With r2SCAN+rVV10, we obtain for monoclinic (P21/c) Hf0.5Zr0.5O2 with S on 6.25% of the anion sites (σ = 0, single SQS configuration, Hf16Zr16O60S4) an effective coordination number of S of 3.8 and a mean bond distance of S to its bonded neighbours of 2.576 Å.